Calculated properties

Q: What does PBEsol give for MnMoN2 [P-6m2] (P = 3 GPa)?
A: The net moment is 0.00 μB/atom.

Task: estimate the LDA result for ZrMnCu2 [P4mm].
Answer: net moment 0.76 μB/atom